Simulation summary

DFT-r2SCAN gives an O atom (bonded to 2 In and 2 Ga; 3.09 Å from the defect) at an O vacancy (charge +2; the missing O was bonded to 1 In, 1 Ga and 1 Zn; nearest metals Ga at 2.1 Å, Zn at 2.1 Å, In at 2.2 Å, Ga at 3.1 Å and Ga at 3.3 Å) in amorphous multicomponent oxide with In, Ga and Zn cations in a mole ratio of 3:2:1 (remark: not checked against measurements; a learned potential made the glass; without the cell's charged background, about 0.2 eV higher per unit of positive charge; with the core hole its sign may differ) an initial-state contribution to the O 1s binding energy shift from the average over O atoms in the defect-free film of 0.58 eV and an initial-state chemical shift of the O 1s XPS binding energy from the same atom's defect-free value of 0.20 eV.